Computed values

r²SCAN predicts that an O atom (bonded to 2 In and 1 Zn; 3.01 Å from the defect) at interstitial H (charge +1; as a hydroxyl; nearest metals Zn at 2.5 Å, Zn at 2.7 Å, Zn at 2.8 Å, In at 2.9 Å and Ga at 3.6 Å) in amorphous In-Ga-Zn-O (In:Ga:Zn = 4:2:3) (remark: such values missed their lab check; a learned potential made the glass) has a quadrupole coupling C_Q of ¹⁷O of 6.00 MHz and a field-gradient asymmetry η of 0.49.